compound & case & functional & remark & E$_{B}$(C 1s) (adsorbate-free surface E$_{vac}$ = 0, calibrated to one experimental line) [eV] \\
\hline
hydroxylated (001) face of anatase-phase TiO$_{2}$ bearing 4.7 terminal OH groups per square nanometer & C atom (bonded to 3 H and N; 5.4 Å above the adsorbate-free surface's top heavy atom; one of 4 alike) of intact adsorbed HfCp(NMe2)3, coverage 0.78 per nm² & HSE06 ΔSCF on r²SCAN+rVV10 geometries & its lab check passed, but had no case like this; the real surface's full reconstruction is left out; at best metastable, as a reacted form is lower & 291.28 \\